Calculated properties

Within r2SCAN, ordered SnS1.5Te0.25Se0.25 (space group Pm) (remark: doubtful: it includes the strain energy of another functional's geometry) is found to have a Sn2S3Se–Sn2S3Te mixing energy (Pm endmembers as reference) of 1.936 meV/atom.